Simulation summary

CsYAl8 (space group C2/m) / DFT (LDA) / ⟨d⟩ from the Cs site to its 22 NNs 3.718 angstrom